With r2SCAN, we obtain for orthorhombic CaN2Zr in Imma, orthorhombic a V/N of 13.1 Å3/atom.

With AM05, we obtain for monoclinic AlGaIn2S4 in C2, monoclinic a V/N of 24.5 Å3/atom.

Calculations on a neutral Ag vacancy (site 2 of 3) in tetragonal Ag5MgSc4 in P4/mmm, tetragonal (40-atom host supercell) with r2SCAN yield an average outward breathing displacement of the defect's nearest neighbours of -0.043 angstrom and a displacement d_max of the most displaced host atom of 0.072 angstrom.

Calculations on GeSi4 in I41/amd with HSE06 yield a V/N of 20.5 Å3/atom.

Calculations on a (010)-oriented slab of AuCaZn2 (roughly 10 angstroms thick, using the ordered phase's crystallographic axes, outermost calcium atoms replaced by strontium) with HSE06 yield an electronic density of states near the Fermi level (within about 0.2 eV) of 0.513 states/eV per atom.

Calculations on URh2Ge2 in P4/nmm with PBEsol (remark: not the ground state) yield an a-axis lattice constant of 4.129 angstrom, a c of 10.01 angstrom, a mass per unit volume of 11.47 g cm⁻³, a mean distance to the closest neighbouring atom of 2.555 angstrom and a shortest interatomic distance of 2.372 angstrom.

With r2SCAN, we obtain for a (11-20)-oriented surface of rhombohedral F6MgPb in R-3, rhombohedral (8.0 Å thin film) a mean distance to the closest neighbouring atom of 1.994 angstrom, a slab thickness between the outermost nuclei of 7.551 angstrom and a shortest interatomic distance of 1.915 angstrom.

Calculations on monoclinic RuSeTe in P2_1/c, monoclinic with PBEsol yield an E_form of -0.39 eV/atom.

With PBEsol, we obtain for a (100)-oriented surface of tetragonal MoNi8 in I4/mmm, tetragonal (14.9 Å thin film) (remark: doubtful: the cells may be in different spin or electronic states, so their differences needn't come from the stated change) a surface energy per unit area of 2.76 J/m2.

With r2SCAN, we obtain for Ga substituting for Si (next to 8 Nb and 2 Si) in TaNb4Si3 in C2/c (1 in 12) a substitutional energy of 0.80 eV.

Calculations on tetragonal BaCa2SrTe8 in P422, tetragonal with PET-MAD-S 1.6 (machine-learned potential) yield an E_form of -1.33 eV/atom.

With r2SCAN, we obtain for a neutral Te interstitial in Cd5Se4Te in I-4 (30-atom cell, from the pure elements) an E_form of 1.98 eV.

Calculations on a (10-10)-oriented surface of trigonal NbW2 in P-3m1, trigonal (11.7 Å thin film) with r2SCAN yield a mean distance to the closest neighbouring atom of 2.655 angstrom, a slab thickness between the outermost nuclei of 10.09 angstrom and a shortest interatomic distance of 2.551 angstrom.

With r2SCAN, we obtain for monoclinic As2Ba2Ge in P2_1/c, monoclinic an E_form of -1.10 eV/atom.

Calculations on Pb4SSe3 in C2/m with HSE06 yield an E_form of -0.59 eV/atom.

Calculations on a neutral Ta vacancy in tetragonal PdTa in P4/mmm, tetragonal (Ta-rich limit, 32-atom supercell) with PET-OMat-S (machine-learned potential) yield an E_form of 2.04 eV.

With LDA, we obtain for L12 Cu3Pd an electronic density of states near the Fermi level (within about 0.4 eV) of 0.409 states/eV per atom.

With rev-vdW-DF2, we obtain for Ge6TeS5 in Cm a V/N of 22.8 Å3/atom.

Calculations on a (10-10)-oriented surface of trigonal As2SSc3 in P-3m1, trigonal (13.1 Å thin film) with optPBE-vdW yield a work function of 4.10 eV.

With rev-vdW-DF2, we obtain for a Cu-for-Ni substitution in orthorhombic NiSi3Sr2 in Pmm2, orthorhombic (site fraction 1/4) (remark: doubtful: it includes the strain energy of another functional's geometry) a substitutional energy of 0.33 eV.

With HSE03+SOC, we obtain for a (100)-oriented surface of tetragonal Al2BaPt2 in P4/nmm, tetragonal (4.4 Å thin film) a theoretical band gap E_g of 0.00 eV.

With HSE06, we obtain for orthorhombic AsCrTe in Pca2_1, orthorhombic a magnetization M of 1.00 μB per atom.

With r2SCAN, we obtain for a (10-10)-oriented surface of rhombohedral Au2CuSr in R-3m, rhombohedral (10.2 Å thin film) a mean distance to the closest neighbouring atom of 2.734 angstrom, a slab thickness between the outermost nuclei of 8.707 angstrom and a shortest interatomic distance of 2.557 angstrom.

Calculations on an In-for-Ge substitution (next to 1 Ni, 3 Ru and 5 Ti) in orthorhombic Ge2NiRuTi2 in Pmn2_1, orthorhombic (site fraction 1/8) with PET-MAD-S 1.6 (machine-learned potential) yield a substitutional energy of 2.18 eV.

With PET-MAD-S 1.6 (machine-learned potential), we obtain for orthorhombic STi3 in Cmcm, orthorhombic (remark: without LO-TO splitting) a top zone-centre optical mode of 380 1/cm.

Calculations on TiCo2P2 in P-3m1 with PET-OMat-S (machine-learned potential) yield a Voigt–Reuss–Hill shear modulus of 78.94 GPa, a modulus of elasticity (Hill average) of 205.2 GPa, an elastic stiffness c11 of 274.5 GPa, an elastic stiffness c12 of 142.4 GPa, an elastic stiffness c13 of 104.1 GPa and an elastic stiffness c33 of 288.5 GPa.

Calculations on the (10-10) surface of AuIn in P63/mmc (11.2 Å film) with PBEsol yield a work function of 4.05 eV.

Calculations on a (11-20)-oriented surface of trigonal F6NiRh in P312, trigonal (9.5 Å thin film) with r2SCAN yield a theoretical band gap E_g of 0.00 eV.

With HSE12, we obtain for the (11-20) surface of Ta2Nb2CN3 in P-3m1 (7.7 Å film) (remark: doubtful: it includes the strain energy of another functional's geometry) a surface energy per unit area of 2.60 J/m2.

Calculations on an In-for-Ge substitution in orthorhombic GeO2 in Pnma, orthorhombic (site fraction 1/8) with LDA (remark: doubtful: it includes the strain energy of another functional's geometry) yield a substitutional energy of 3.04 eV.

Calculations on a vanadium-for-Ti substitution (site 1 of 3) in trigonal C6Ti5Zr in P-3m1, trigonal (dopant: V, 5%) with PBEsol yield an electronic density of states near the Fermi level (within about 0.4 eV) of 0.186 states/eV per atom.

With PET-OMat-S (machine-learned potential), we obtain for orthorhombic SiSn5 in Cmc2_1, orthorhombic a Voigt–Reuss–Hill shear modulus of 17.77 GPa, a modulus of elasticity (Hill average) of 45.25 GPa, a mixing energy relative to Si and Sn in the Cmcm structure of 66.41 meV atom⁻¹, a Poisson's ratio (Voigt–Reuss–Hill average) of 0.273, an empirically estimated Vickers hardness of 2.683 GPa and a longitudinal sound speed in the polycrystalline material of 3.486 km s⁻¹.